{"formula": "AlIn2AsSb2", "sg": "F222", "case": "under biaxial strain of -3% in the (001) plane", "xc": "TPSS", "DOS near EF (about ±0.2 eV) [states/eV per atom]": 0.425, "average in-plane normal stress (+ tensile, − compressive) [GPa]": -3.477}